{"compound": "Cu2 Mn1 O8 Ti2", "space_group": "C2, No. 5", "method": "r2SCAN+U, with HSE06's ε∞", "total (electronic + ionic) dielectric constant": 22.0}
{"compound": "Ag2 As1 Hg2 I3", "space_group": "Pmc2_1, No. 26", "system": "no spin", "method": "r²SCAN", "enthalpy of formation [eV per atom]": -0.24}
{"compound": "Pt4Ge3Sb2Te3", "space_group": "R3", "system": "(10-11) surface", "method": "r2SCAN+rVV10", "surface formation energy [J/m²]": 1.03}
{"compound": "Au1 La1 Li1 O6 Y1", "space_group": "P2_1, No. 4", "method": "r²SCAN", "shear modulus μ [GPa]": 56, "elastic modulus [GPa]": 145}
{"compound": "Al1 In1 P2", "space_group": "I-42d, No. 122", "method": "G0W0@r2SCAN (with r2SCAN's spin-orbit coupling added)", "minimum vertical band gap from one-shot GW with spin-orbit coupling [eV]": 2.55, "calculated G₀W₀+SOC gap difference Eg(direct) − Eg(fundamental) [eV]": 0.00}
{"compound": "B1 Lu1 O3(10-12) surface", "space_group": "P6_3/m, No. 176", "method": "r²SCAN", "surface formation energy [J/m²]": 0.97}
{"compound": "Ag1 Sc1 Se2", "space_group": "R3m, No. 160", "method": "r2SCAN+rVV10", "shear modulus μ [GPa]": 16, "elastic modulus [GPa]": 45}
{"compound": "As2 Ir2 Sr1", "space_group": "I4/mmm, No. 139", "method": "r²SCAN", "net magnetic moment μ [μB per atom]": 0.00}
{"compound": "TaIr", "space_group": "P4/mmm", "system": "wavelength: 1000, thickness: 10", "method": "GGA-PBEsol", "b* color value (+ yellow, − blue)": -6, "C* value in CIELAB colour space": 6, "integrated solar absorptance A_sol of an optically flat surface [%]": 38, "visible light transmittance of a film 10 nm thick [%]": 16, "width of the energy window where the principal components of Re ε differ in sign [eV]": 0.00, "1000 nm reflectivity contrast between light polarizations [points]": 0}
{"compound": "B1 Ba1 Cu1 Se3", "space_group": "P2_1, No. 4", "method": "HSEsol", "atomic volume [Å3/atom]": 24.8}
{"compound": "C2 Mn1 O6 Sr1", "space_group": "P6_3/m, No. 176", "method": "r2SCAN+U", "calculated density [g/cm³]": 3.57, "E_compound − E_competing phases [meV per atom]": 24}
{"compound": "PF3", "space_group": "P213", "method": "HSE06+D3", "calculated minimum direct band gap [eV]": 7.55, "calculated density [g/cm³]": 1.92, "E_compound − E_competing phases [meV per atom]": 36}
{"compound": "Zr2CBr2 MXene", "method": "r2SCAN+D4", "net magnetic moment μ [μB per atom]": 0.00}
{"compound": "Tc2 V1 W1", "space_group": "Fm-3m, No. 225", "method": "r²SCAN", "shear modulus μ [GPa]": 138, "elastic modulus [GPa]": 357}
{"compound": "B2 Ge3 Os6 Sc6 Si1", "space_group": "P-6, No. 174", "method": "r²SCAN", "atomic volume [Å3/atom]": 14.7}
{"compound": "Ge5 K20 Na1 O4", "space_group": "F-43m, No. 216", "method": "r²SCAN", "calculated density [g/cm³]": 1.66, "E_compound − E_competing phases [meV per atom]": 134, "E_coh [eV per atom]": 2.12, "N(EF) [per eV per atom]": 0.26}
{"compound": "orthorhombic-I ZrO2(121) surface", "space_group": "Pbca, No. 61", "method": "r²SCAN", "surface formation energy [J/m²]": 1.26, "observed": "ZrO2 (monoclinic, P21/c): mean surface energy 1.9 J/m² (surface enthalpy, derived from experimental data)"}
{"compound": "D011 NiAl3", "method": "r2SCAN, from the optical spectrum", "free-carrier plasma energy [eV]": 4.94}
{"compound": "As1 Sb1 Sc2", "space_group": "R-3m, No. 166", "method": "r2SCAN+rVV10", "shear modulus μ [GPa]": 50, "elastic modulus [GPa]": 125}
{"compound": "Co1 Li3 Mn4 Ni4 Si4", "space_group": "P-43m, No. 215", "method": "r²SCAN", "calculated density [g/cm³]": 5.80, "E_compound − E_competing phases [meV per atom]": 40, "E_coh [eV per atom]": 4.13, "N(EF) [per eV per atom]": 0.16}
{"compound": "AlNbO3", "space_group": "Pca21", "system": "(120) surface", "method": "r²SCAN", "work function φ [eV]": 4.57}
{"compound": "VO2F", "space_group": "C2/m", "method": "r2SCAN+U", "remark": "without LO-TO splitting", "highest Γ-point phonon frequency [cm^-1]": 1083}
{"compound": "Cu1 Lu1 Pb1 S1 Se2", "space_group": "Pnma, No. 62", "method": "HSE06", "calculated minimum direct band gap [eV]": 2.20, "calculated energy gap including spin-orbit interaction [eV]": 1.55, "calculated density [g/cm³]": 7.64, "E_compound − E_competing phases [meV per atom]": 25}
{"compound": "MnOs", "space_group": "Pm-3m", "method": "r²SCAN", "remark": "the magnetic order is undecided", "maximum local magnetic moment [μB]": 3.27, "spontaneous magnetization [T]": 1.31, "magnitude of the spin polarisation P at the Fermi energy [%]": 81}
{"compound": "Hf1 Pb2 Se4", "space_group": "Pbam, No. 55", "system": "temperature: 300", "method": "Boltzmann equation in r2SCAN+rVV10", "average lattice thermal conductivity at 300 K from the Boltzmann transport equation with r2SCAN [W/(m·K)]": 0.88, "smallest eigenvalue of the κL tensor at 300 K (r2SCAN-BTE) [W/(m·K)]": 0.64, "κL anisotropy (max/min) at 300 K from the r²SCAN phonon BTE": 2.12, "⟨Γ/ω⟩ (phonon BTE, r2SCAN, 300 K) [%]": 4.15, "off-diagonal share of the lattice thermal conductivity at 300 K from r2SCAN Boltzmann transport [%]": 16.13}
{"compound": "As1 In2 P1", "space_group": "P-4m2, No. 115", "system": "temperature: 300", "method": "Boltzmann equation in PET-MAD, on a structure that the potential relaxed and DFT didn't", "mean lattice thermal conductivity κL at 300 K (BTE, machine learning potential) [W/(m·K)]": 38.35, "highest principal lattice thermal conductivity at 300 K from the Peierls–Boltzmann equation with a machine-learned force field [W/(m·K)]": 39.26, "lowest directional lattice thermal conductivity at 300 K from the Boltzmann transport equation with a machine-learning interatomic potential [W/(m·K)]": 36.52, "highest-to-lowest directional ratio of lattice thermal conductivity κl at 300 K obtained by solving the BTE with a machine learning potential (MLP)": 1.07, "direction-averaged LTC in the isotopically pure limit at 300 K (MLP-based phonon BTE) [W/(m·K)]": 38.42, "average phonon linewidth-to-frequency ratio at 300 K from the Boltzmann transport equation with a machine-learned interatomic potential [%]": 0.98}
{"compound": "In3 S4", "space_group": "P-3m1, No. 164", "method": "r²SCAN", "calculated density [g/cm³]": 4.29, "E_coh [eV per atom]": 3.34, "N(EF) [per eV per atom]": 0.45}
{"compound": "Gd1 Na1 Nb1 O7 Ta1", "space_group": "Imma, No. 74", "method": "r²SCAN", "shear modulus μ [GPa]": 102, "elastic modulus [GPa]": 251}
{"compound": "Al1 Be2 Cd1 Cu1 Te5", "space_group": "P1, No. 1", "system": "temperature: 300", "method": "Boltzmann equation in r2SCAN+rVV10", "isotropically averaged lattice contribution to the thermal conductivity at 300 K (vdW-corrected r2SCAN) [W/(m·K)]": 7.2, "smallest eigenvalue of the κL tensor at 300 K (r2SCAN-BTE) [W/(m·K)]": 7.02, "κL anisotropy (max/min) at 300 K from the r²SCAN phonon BTE": 1.07, "⟨Γ/ω⟩ (phonon BTE, r2SCAN, 300 K) [%]": 1.05, "off-diagonal share of the lattice thermal conductivity at 300 K from r2SCAN Boltzmann transport [%]": 0.72}
{"compound": "Cs2 Ni2 O12 W3", "space_group": "P2_13, No. 198", "method": "r²SCAN", "calculated density [g/cm³]": 5.97, "E_compound − E_competing phases [meV per atom]": 24, "E_coh [eV per atom]": 5.73}
{"compound": "Cr3Al2Ge4", "space_group": "Pmmn", "method": "r²SCAN", "calculated density [g/cm³]": 5.89, "E_compound − E_competing phases [meV per atom]": 80, "E_coh [eV per atom]": 3.71, "N(EF) [per eV per atom]": 0.47}
{"compound": "Ca3 O4 Y1(31-1) surface", "space_group": "C2/m, No. 12", "method": "r²SCAN", "surface formation energy [J/m²]": 0.67}